With DFT (LDA), we obtain for PbSiCSn [Pmm2] (ε_[010] = -1%, uniaxial) a calculated E_g of 0.00 eV.